1. Mg3SeTe2 (P3m1): PET-MAD-S 1.6 (machine-learned potential) lowest zone-center optical phonon frequency (negative if imaginary) 36.14 cm-1
2. PtSn4 (Ccce), -3.6% biaxial strain in the (001) plane, other dimensions held: r2SCAN meta-GGA average nearest-neighbor distance ⟨d<sub>NN</sub>⟩ 2.757 angstrom, minimum distance from Sn to its nearest neighbors 2.757 angstrom, longest Sn bond length in the first coordination shell 2.946 angstrom
3. monoclinic Ti<sub>6</sub>CN<sub>5</sub> (P2/m): DFT (PBEsol) mean atomic volume 9.4 Å³ per atom
4. Mo2SeTe3 (P3m1), -2.25% biaxial strain in the (0001) plane, other dimensions held: HSE06@PBE calculated direct gap E<sub>g</sub>,dir 1.390 eV
5. tetragonal Ca<sub>2</sub>BiTaO<sub>6</sub> (P4/mmm): DFT-LDA lowest zone-center optical phonon frequency (negative if imaginary) -269.0 cm-1
6. rhombohedral W<sub>2</sub>S<sub>3</sub>Se (R3m): PBE+D3(BJ) enthalpy of formation -0.84 eV atom⁻¹
7. trigonal Cu<sub>2</sub>GaAlO<sub>4</sub> (P-3m1), +1.2% (10-10) biaxial strain: DFT (PBEsol) mean atomic volume 10.6 Å³ per atom
8. rhombohedral KTiSe<sub>2</sub> (R3m): WC magnetic moment per atom 0.22 μ_B/atom